Relaxed structures from a DFT study of C on P's site at the P core of the 30° Shockley partial in GaP (F-43m)

They can include metastable forms and reference structures, such as a clean host or a free molecule. Learned potentials proposed many of the starting structures, and made any amorphous part.

The defect in the dipole's cell (CGa288P287, net moment 1 μB), relaxed in r2SCAN:
576
Lattice="20.6184 -18.908 0.9328 19.5518 18.908 -0.8187 0 0 15.4207" pbc="T T T"
P 12.016 9.042 -0.342
Ga 27.605 9.885 -0.294
P 16.532 5.894 -0.174
Ga 25.435 6.693 -0.192
P 18.742 9.034 -0.157
P 25.41 9.046 -0.2
Ga 14.26 9.823 -0.225
Ga 20.971 9.821 -0.152
P 14.286 12.192 -0.203
Ga 23.197 12.971 -0.162
P 21.067 2.744 -0.062
Ga 16.591 3.537 -0.109
Ga 23.28 3.539 -0.084
P 23.222 5.896 -0.141
Ga 18.764 6.676 -0.142
P 20.975 12.177 -0.12
Ga 16.532 12.969 -0.131
P 16.596 15.332 -0.051
P 23.29 15.319 -0.108
Ga 18.844 16.128 -0.025
P 12.457 -0.448 0.134
Ga 14.612 0.39 0.052
Ga 21.175 0.386 0.051
Ga 25.821 -2.751 0.241
Ga 12.434 -2.814 0.256
P 28.167 -6.676 0.393
P 10.282 -3.743 0.414
P 30.427 -3.457 0.401
Ga 6.023 -2.927 0.403
P 8.04 -6.682 0.529
Ga 10.296 -6.049 0.456
Ga 30.407 -5.848 0.487
Ga 32.697 -2.704 0.82
P 5.925 -0.495 0.784
Ga 3.796 0.382 0.912
P 39.634 -0.409 1.046
Ga 37.432 0.397 1.103
P 32.859 -0.352 1.209
P 4.074 2.745 1.152
Ga 6.334 3.537 1.222
P 6.386 5.901 1.322
Ga 33.164 3.616 1.438
P 33.2 5.96 1.473
Ga 8.639 6.655 1.501
P 9.21 -0.622 1.61
P 10.982 2.692 1.625
P 30.953 2.893 1.612
Ga 28.748 6.758 1.61
P 28.73 9.104 1.616
Ga 10.894 9.853 1.561
Ga 13.208 3.525 1.734
P 13.161 5.889 1.66
P 26.556 5.913 1.726
Ga 15.399 6.676 1.738
P 15.387 9.04 1.715
Ga 24.3 9.826 1.737
P 17.72 2.745 1.843
P 24.402 2.751 1.846
Ga 26.605 3.554 1.789
P 19.883 5.889 1.795
Ga 22.106 6.677 1.787
P 22.081 9.033 1.774
Ga 17.625 9.822 1.767
P 17.642 12.185 1.798
P 24.3 12.177 1.757
Ga 19.877 12.971 1.814
Ga 22.2 16.121 1.845
P 28.887 -0.391 1.904
Ga 19.943 3.531 1.855
P 19.952 15.332 1.883
P 15.642 -0.402 2.033
P 22.318 -0.404 1.981
Ga 11.29 0.364 1.988
Ga 17.854 0.389 1.994
Ga 24.526 0.393 1.952
P 18.012 -16.143 2.113
Ga 20.241 -15.349 2.082
P 20.228 -3.545 2.109
Ga 15.751 -2.761 2.126
Ga 22.451 -2.762 2.115
P 20.298 -12.987 2.161
Ga 15.866 -12.176 2.219
Ga 22.533 -12.205 2.173
P 15.867 -9.823 2.243
P 22.551 -9.841 2.203
Ga 24.786 -9.058 2.248
Ga 18.088 -9.043 2.202
P 18.064 -6.685 2.187
P 24.777 -6.693 2.223
Ga 20.287 -5.904 2.173
P 13.54 -3.559 2.204
P 26.971 -3.539 2.207
Ga 30.939 0.634 2.237
Ga 13.601 -5.917 2.26
Ga 27.012 -5.903 2.294
Ga 9.18 -2.914 2.304
Ga 29.202 -2.716 2.25
P 29.28 -9.869 2.394
Ga 11.412 -9.064 2.369
P 11.398 -6.721 2.397
P 31.534 -6.671 2.447
Ga 6.97 -5.947 2.502
P 6.957 -3.604 2.486
Ga 33.787 -5.915 2.648
Ga 7.203 0.354 2.598
P 33.843 -3.549 2.727
Ga 36.112 -2.779 2.818
P 2.742 -0.416 2.847
Ga 0.546 0.395 2.902
P 36.337 -0.418 3.016
Ga 34.149 0.37 3.105
P 7.496 2.686 3.129
P 34.25 2.759 3.317
Ga 32.095 6.733 3.421
Ga 9.77 3.432 3.476
Ga 29.88 3.712 3.549
P 9.773 5.827 3.46
P 29.854 6.033 3.536
P 12.016 9.039 3.514
Ga 12.01 6.657 3.562
Ga 14.259 9.824 3.631
Ga 27.63 9.846 3.577
P 14.347 2.739 3.704
P 27.727 2.763 3.705
P 16.526 5.888 3.682
P 23.228 5.893 3.713
Ga 18.759 6.673 3.714
Ga 25.443 6.692 3.661
P 18.741 9.033 3.698
P 25.415 9.045 3.655
Ga 20.97 9.821 3.704
P 14.282 12.194 3.654
P 20.984 12.181 3.734
Ga 16.528 12.969 3.728
Ga 23.213 12.967 3.702
Ga 27.799 0.382 3.846
P 21.073 2.744 3.792
Ga 16.583 3.527 3.751
Ga 23.285 3.536 3.769
P 16.593 15.332 3.81
P 23.264 15.33 3.77
Ga 18.842 16.126 3.826
P 19.001 -0.402 3.915
P 25.607 -0.404 3.916
Ga 14.464 0.387 3.932
Ga 21.208 0.388 3.901
P 21.339 -16.145 4.003
Ga 23.583 -15.356 4.012
Ga 19.103 -2.76 4.026
P 12.223 -0.421 4.036
Ga 16.909 -15.344 4.058
P 16.963 -12.981 4.129
P 23.645 -12.991 4.103
Ga 19.188 -12.195 4.097
P 19.199 -9.833 4.127
Ga 21.428 -9.052 4.126
P 21.41 -6.69 4.11
Ga 16.948 -5.904 4.116
Ga 23.641 -5.911 4.136
P 23.584 -3.55 4.065
P 16.887 -3.547 4.052
Ga 12.428 -2.776 4.134
Ga 25.812 -2.757 4.1
Ga 25.886 -12.205 4.171
P 25.916 -9.836 4.19
Ga 14.756 -9.044 4.181
P 14.734 -6.692 4.172
P 28.172 -6.67 4.246
P 30.442 -3.446 4.245
P 12.543 -9.838 4.264
Ga 28.16 -9.052 4.295
Ga 10.256 -5.901 4.316
Ga 30.413 -5.839 4.337
P 10.214 -3.514 4.327
P 8.057 -6.713 4.427
Ga 5.944 -2.8 4.494
P 6.189 -0.431 4.623
Ga 32.736 -2.736 4.66
Ga 3.946 0.384 4.741
Ga 31.01 0.633 4.73
P 39.591 -0.411 4.921
Ga 37.395 0.398 4.985
P 4.092 2.75 4.997
P 33.06 -0.409 5.052
Ga 6.351 3.517 5.053
P 6.396 5.889 5.162
Ga 33.19 3.622 5.266
P 33.209 5.965 5.329
Ga 8.643 6.654 5.349
P 30.992 2.881 5.426
Ga 10.895 9.855 5.414
P 10.939 2.667 5.505
P 13.148 5.872 5.519
Ga 28.751 6.748 5.492
P 28.739 9.087 5.497
Ga 13.187 3.501 5.599
Ga 26.603 3.553 5.619
P 19.884 5.889 5.648
P 26.554 5.911 5.584
Ga 15.39 6.665 5.594
Ga 22.107 6.674 5.639
P 15.383 9.031 5.569
P 22.078 9.03 5.629
Ga 17.622 9.815 5.622
Ga 24.299 9.814 5.594
P 24.29 12.166 5.626
P 29.073 -0.338 5.748
P 17.726 2.746 5.695
P 24.4 2.749 5.705
Ga 19.947 3.532 5.707
P 17.643 12.178 5.652
Ga 19.879 12.967 5.67
P 19.936 15.329 5.741
Ga 22.168 16.13 5.719
P 15.666 -0.406 5.831
Ga 17.869 0.39 5.816
Ga 24.513 0.392 5.832
Ga 20.234 -15.345 5.939
P 22.309 -0.405 5.855
P 18.004 -16.141 5.969
P 20.296 -12.983 6.017
Ga 22.529 -12.197 6.028
P 18.063 -6.682 6.048
Ga 20.287 -5.904 6.032
P 13.568 -3.566 6.043
P 20.224 -3.544 5.971
Ga 15.771 -2.765 5.973
Ga 22.447 -2.762 5.974
Ga 11.168 0.356 6.046
Ga 15.872 -12.172 6.071
P 15.868 -9.818 6.103
P 22.552 -9.833 6.057
Ga 24.789 -9.051 6.105
Ga 18.089 -9.04 6.06
P 24.785 -6.684 6.078
Ga 13.612 -5.923 6.102
Ga 27.024 -5.89 6.146
P 26.996 -3.52 6.056
Ga 29.232 -2.68 6.091
P 29.282 -9.87 6.246
Ga 11.416 -9.072 6.193
P 11.405 -6.729 6.191
P 31.533 -6.668 6.301
Ga 6.952 -5.964 6.381
Ga 9.151 -2.897 6.377
Ga 33.787 -5.916 6.511
P 6.94 -3.619 6.45
P 33.841 -3.549 6.599
P 2.771 -0.405 6.647
Ga 36.11 -2.771 6.684
Ga 0.57 0.398 6.718
Ga 7.081 0.394 6.683
P 36.288 -0.404 6.912
Ga 34.091 0.433 7.002
P 7.46 2.728 7.01
P 9.154 -0.605 7.066
P 34.247 2.793 7.178
Ga 9.753 3.455 7.349
P 9.765 5.841 7.318
Ga 32.091 6.742 7.273
Ga 29.889 3.613 7.375
P 29.873 5.968 7.395
Ga 12.007 6.66 7.418
P 12.016 9.041 7.368
Ga 27.618 9.842 7.439
P 16.531 5.895 7.537
Ga 25.435 6.684 7.518
P 25.409 9.036 7.514
Ga 14.262 9.819 7.486
P 14.29 12.188 7.508
Ga 27.897 0.436 7.641
P 14.368 2.739 7.557
P 21.067 2.743 7.649
P 27.713 2.783 7.556
Ga 16.592 3.538 7.602
Ga 23.28 3.536 7.624
P 23.221 5.892 7.57
Ga 18.762 6.675 7.569
P 18.74 9.034 7.554
Ga 20.968 9.818 7.562
P 20.973 12.176 7.593
Ga 16.536 12.967 7.582
Ga 23.198 12.957 7.573
P 23.22 15.315 7.639
P 16.608 15.33 7.665
Ga 18.86 16.128 7.696
P 18.963 -0.4 7.778
P 25.686 -0.391 7.754
Ga 14.619 0.392 7.765
Ga 21.177 0.385 7.762
P 21.345 -16.142 7.851
Ga 23.587 -15.351 7.862
Ga 16.919 -15.338 7.918
P 16.874 -3.542 7.919
P 23.598 -3.541 7.918
Ga 19.092 -2.758 7.887
Ga 25.829 -2.749 7.946
P 12.466 -0.447 7.853
P 16.966 -12.977 7.985
P 23.647 -12.988 7.951
Ga 19.192 -12.193 7.954
Ga 25.893 -12.22 8.019
P 19.204 -9.831 7.982
P 25.918 -9.846 8.042
Ga 14.746 -9.041 8.039
Ga 21.433 -9.049 7.983
P 14.72 -6.685 8.035
P 21.417 -6.687 7.965
Ga 16.938 -5.901 7.974
Ga 23.648 -5.904 7.989
Ga 12.482 -2.814 7.991
P 12.524 -9.815 8.124
Ga 28.16 -9.058 8.149
P 28.169 -6.675 8.101
P 30.427 -3.454 8.103
Ga 10.312 -6.059 8.163
Ga 30.409 -5.848 8.193
P 10.338 -3.748 8.17
P 8.065 -6.73 8.287
Ga 5.875 -2.801 8.434
Ga 32.7 -2.735 8.519
P 5.913 -0.421 8.541
Ga 3.766 0.413 8.64
P 39.651 -0.409 8.769
Ga 37.451 0.397 8.821
P 32.912 -0.374 8.901
P 4.062 2.764 8.864
Ga 6.334 3.525 8.934
P 6.386 5.893 9.032
Ga 33.196 3.627 9.137
P 33.206 5.968 9.182
Ga 8.639 6.651 9.213
P 9.209 -0.623 9.332
P 10.98 2.689 9.338
P 30.973 2.919 9.332
Ga 28.75 6.758 9.33
Ga 10.894 9.849 9.271
Ga 13.206 3.523 9.445
P 13.16 5.887 9.37
P 26.556 5.916 9.44
P 15.387 9.038 9.428
P 28.732 9.103 9.36
Ga 26.602 3.559 9.489
P 19.883 5.89 9.505
Ga 15.398 6.674 9.45
Ga 22.105 6.678 9.497
P 22.081 9.034 9.486
Ga 17.625 9.82 9.481
Ga 24.301 9.827 9.451
P 17.643 12.183 9.512
P 24.301 12.178 9.484
Ga 19.879 12.97 9.534
P 17.719 2.745 9.554
P 24.402 2.752 9.556
Ga 19.942 3.532 9.564
P 19.951 15.331 9.618
Ga 22.198 16.121 9.619
P 15.643 -0.402 9.747
P 22.325 -0.402 9.691
P 28.921 -0.392 9.656
Ga 11.293 0.361 9.707
Ga 17.853 0.39 9.705
Ga 24.533 0.395 9.658
Ga 30.979 0.642 9.733
P 18.019 -16.142 9.823
Ga 20.247 -15.347 9.796
P 20.231 -3.543 9.821
Ga 22.454 -2.76 9.825
P 20.301 -12.985 9.872
Ga 15.874 -12.172 9.927
Ga 22.534 -12.203 9.886
P 22.553 -9.838 9.913
Ga 18.091 -9.041 9.912
P 18.066 -6.683 9.898
P 24.78 -6.69 9.933
Ga 20.289 -5.903 9.884
P 13.548 -3.559 9.947
P 26.98 -3.534 9.916
Ga 15.756 -2.761 9.85
P 15.869 -9.82 9.953
Ga 24.788 -9.056 9.957
Ga 13.602 -5.916 9.975
Ga 27.017 -5.903 10.003
Ga 9.18 -2.919 10.036
Ga 29.22 -2.735 9.969
P 29.279 -9.872 10.104
Ga 11.411 -9.06 10.084
P 11.397 -6.717 10.116
P 31.534 -6.675 10.155
Ga 6.969 -5.941 10.238
P 6.963 -3.599 10.339
Ga 33.788 -5.924 10.358
P 33.843 -3.556 10.435
Ga 7.21 0.352 10.371
Ga 36.113 -2.784 10.529
P 2.747 -0.415 10.577
Ga 0.551 0.396 10.628
P 36.331 -0.419 10.729
Ga 34.155 0.397 10.805
P 7.495 2.687 10.85
P 34.261 2.772 11.027
Ga 32.099 6.735 11.132
Ga 9.771 3.428 11.195
P 9.772 5.824 11.171
P 12.014 9.036 11.225
Ga 29.859 3.71 11.259
P 29.858 6.029 11.252
Ga 12.009 6.653 11.274
Ga 14.257 9.821 11.343
Ga 27.618 9.898 11.309
P 14.344 2.736 11.415
P 27.711 2.775 11.417
P 16.526 5.887 11.394
P 23.229 5.9 11.423
Ga 18.759 6.673 11.426
Ga 25.442 6.704 11.373
P 18.743 9.033 11.41
P 25.418 9.058 11.369
Ga 20.974 9.824 11.419
P 14.28 12.192 11.367
P 20.987 12.182 11.448
Ga 16.525 12.967 11.44
Ga 23.213 12.979 11.439
P 21.072 2.747 11.5
Ga 16.58 3.526 11.462
Ga 23.283 3.543 11.478
P 16.582 15.33 11.525
P 23.32 15.334 11.515
Ga 18.829 16.124 11.547
P 19.001 -0.402 11.624
P 25.61 -0.405 11.625
Ga 14.459 0.384 11.645
Ga 21.205 0.391 11.607
Ga 27.79 0.407 11.565
P 21.34 -16.143 11.718
Ga 23.584 -15.354 11.737
Ga 19.106 -2.76 11.739
Ga 16.926 -15.339 11.769
P 16.967 -12.978 11.84
P 23.644 -12.99 11.817
Ga 19.192 -12.193 11.808
P 19.201 -9.831 11.837
Ga 21.43 -9.051 11.838
P 21.412 -6.689 11.821
Ga 16.947 -5.905 11.827
Ga 23.643 -5.91 11.846
P 16.893 -3.548 11.769
P 23.588 -3.549 11.775
Ga 25.818 -2.759 11.811
P 12.218 -0.425 11.752
Ga 25.886 -12.207 11.88
P 25.915 -9.838 11.899
Ga 14.757 -9.045 11.893
P 14.733 -6.693 11.886
Ga 12.384 -2.782 11.866
P 12.543 -9.836 11.977
Ga 28.159 -9.056 12.005
P 28.169 -6.674 11.957
Ga 10.235 -5.879 12.025
P 30.437 -3.465 11.963
Ga 30.412 -5.858 12.05
P 10.159 -3.498 12.086
P 8.033 -6.657 12.187
Ga 32.721 -2.759 12.362
P 6.214 -0.478 12.384
Ga 6.076 -2.903 12.507
Ga 3.975 0.359 12.469
P 39.579 -0.412 12.636
Ga 30.967 0.641 12.648
P 33.019 -0.409 12.72
Ga 37.385 0.4 12.7
P 4.101 2.736 12.711
Ga 6.351 3.524 12.771
P 6.395 5.894 12.873
Ga 33.201 3.625 12.978
P 33.207 5.966 13.04
P 30.984 2.905 13.138
Ga 8.644 6.654 13.059
Ga 10.895 9.852 13.126
P 10.931 2.649 13.219
P 13.145 5.865 13.23
Ga 28.746 6.759 13.202
P 28.736 9.098 13.205
Ga 13.178 3.491 13.31
Ga 26.59 3.564 13.338
P 26.551 5.919 13.294
Ga 15.387 6.661 13.305
Ga 22.115 6.692 13.35
P 15.381 9.028 13.28
P 22.098 9.052 13.34
Ga 17.62 9.813 13.333
Ga 24.322 9.865 13.305
P 24.344 12.221 13.339
P 17.728 2.749 13.405
P 24.392 2.751 13.412
Ga 19.949 3.538 13.417
P 19.891 5.897 13.359
P 17.639 12.175 13.362
Ga 19.874 12.964 13.381
Ga 22.168 16.108 13.43
P 15.666 -0.406 13.541
P 29.021 -0.362 13.473
Ga 17.869 0.392 13.525
Ga 24.498 0.394 13.537
P 19.93 15.325 13.453
P 22.299 -0.406 13.559
P 18.004 -16.141 13.685
Ga 20.236 -15.345 13.655
P 20.295 -12.983 13.729
Ga 22.53 -12.198 13.744
Ga 20.286 -5.905 13.742
P 20.226 -3.546 13.681
Ga 15.763 -2.764 13.683
Ga 22.448 -2.763 13.684
Ga 15.874 -12.173 13.783
P 15.868 -9.82 13.813
P 22.552 -9.834 13.769
Ga 24.788 -9.052 13.816
Ga 18.09 -9.042 13.771
P 18.063 -6.684 13.758
P 24.783 -6.685 13.789
Ga 13.602 -5.924 13.813
P 13.56 -3.567 13.753
P 26.99 -3.525 13.771
Ga 29.232 -2.712 13.819
Ga 11.132 0.324 13.757
Ga 11.413 -9.061 13.903
P 11.394 -6.72 13.9
Ga 27.022 -5.896 13.86
P 29.281 -9.87 13.957
P 31.532 -6.673 14.016
Ga 6.947 -5.638 14.106
Ga 8.858 -2.994 14.12
Ga 33.782 -5.911 14.221
C 6.959 -3.622 14.152
P 33.826 -3.54 14.313
Ga 36.094 -2.77 14.393
P 2.763 -0.42 14.356
Ga 0.57 0.396 14.427
Ga 7.09 0.426 14.405
P 36.246 -0.4 14.611
Ga 34.039 0.436 14.737
P 7.467 2.75 14.726
P 9.121 -0.656 14.769
P 34.234 2.794 14.896
P 9.768 5.846 15.028
Ga 32.088 6.74 14.988
Ga 9.756 3.462 15.058
Ga 29.872 3.616 15.115
P 29.869 5.968 15.096
Ga 12.009 6.662 15.128
P 14.367 2.737 15.267
P 27.699 2.781 15.263
Ga 27.851 0.433 15.376
P 18.962 -0.4 15.487
P 25.652 -0.395 15.454
P 21.348 -16.145 15.563
Ga 23.595 -15.363 15.576
Ga 16.91 -15.34 15.631
P 16.875 -3.543 15.624
P 23.592 -3.545 15.628
Ga 19.092 -2.758 15.595
P 16.962 -12.979 15.698
P 23.648 -12.996 15.663
Ga 19.188 -12.195 15.666
Ga 25.891 -12.217 15.73
P 19.202 -9.833 15.693
Ga 21.431 -9.051 15.694
Ga 14.745 -9.043 15.749
P 14.718 -6.687 15.741
P 21.414 -6.689 15.675
Ga 16.936 -5.902 15.683
Ga 23.645 -5.907 15.701
P 12.523 -9.817 15.83
P 25.916 -9.845 15.753
Ga 28.159 -9.058 15.86
